We ran r2SCAN meta-GGA on orthorhombic BaH6PtSr (Pcca) and found that its theoretical bandgap is 1.81 eV.

When orthorhombic AgBiCs2 (Cmcm) is calculated with HSEsol, the theoretical bandgap is 1.38 eV.